Simulation summary

1. ZrCl4/W(110), clean surface, coverage 0.88 per nm², intact: r²SCAN+rVV10 (remark: partly dissociated, with a bond stretched by over 18%) shortest adsorbate–surface Zr–W distance 2.74 Å, shortest adsorbate–surface Cl–W distance 2.55 Å, largest Δr(Zr–Cl) upon adsorption 0.613 Å